Crystal  Space group  Case  Theory  Remark  Top optical phonon [cm-1]
SnGe₂SiS₈  P-4  -  MACE-MPA-0 (machine-learned potential)  without LO-TO splitting  465
Cu6InSn  P-6m2  -  HSE06  without LO-TO splitting  205
Cd₅OTe₄  I-4m2  -  MACE-MPA-0 (machine-learned potential)  without LO-TO splitting  271
C52H32N6  P-1  at 1 GPa  SevenNet-0+D3(BJ) (machine-learned potential)  without LO-TO splitting  3217